Simulation summary

compound & space group & method & remark & result \\
\hline
ZnNdCsTe3 & Cmcm, orthorhombic & r2SCAN & no self-trapped carrier was found & EST(h⁺) 0.00 eV \\
wurtzite-stannite ZnCu2GeS4 & Pmn21, orthorhombic & r2SCAN & no self-trapped carrier was found & EST(h⁺) 0.00 eV \\
SnGa2MgN4 & I-42m, tetragonal & r2SCAN+rVV10 & no self-trapped carrier was found & EST(h⁺) 0.00 eV \\
Mg2TeSe & R3m, rhombohedral & r2SCAN+rVV10 & no self-trapped carrier was found & EST(h⁺) 0.00 eV \\
ZnMgSi2As4 & I-4, tetragonal & r2SCAN & no self-trapped carrier was found & EST(h⁺) 0.00 eV \\
SnRbBr3 & Pnma, orthorhombic & r2SCAN & - & EST(h⁺) 0.84 eV; self-trapped hole level depth 2.00 eV \\
SnZn2SiP4 & I-4, tetragonal & r2SCAN & no self-trapped carrier was found & EST(h⁺) 0.00 eV \\
BiAs2S4 & P1, triclinic & r2SCAN+rVV10 & no self-trapped carrier was found & EST(h⁺) 0.00 eV \\
Ga4GeSb2Se & I-42m, tetragonal & r2SCAN & no self-trapped carrier was found & EST(h⁺) 0.00 eV \\
Mg2CdTe3 & Cc & r2SCAN & no self-trapped carrier was found & EST(h⁺) 0.00 eV \\
inverse spinel SnZn2O4 & P4122, tetragonal & r2SCAN & - & EST(h⁺) 0.426 eV; self-trapped hole level depth 1.09 eV \\
Ga3SiCN3 & Pm, monoclinic & r2SCAN & no self-trapped carrier was found & EST(h⁺) 0.00 eV \\
Al2CS & I-42d, tetragonal & r2SCAN & no self-trapped carrier was found & EST(h⁺) 0.00 eV \\
Sc2BaS4 & Pnma, orthorhombic & r2SCAN & no self-trapped carrier was found & EST(h⁺) 0.00 eV \\
Ga4SnSb2Te & I-42m & r2SCAN & no self-trapped carrier was found & EST(h⁺) 0.00 eV \\
CuC6O2NH4 & P21/c, monoclinic & r2SCAN+rVV10 & - & EST(h⁺) 0.217 eV; self-trapped hole level depth 0.63 eV \\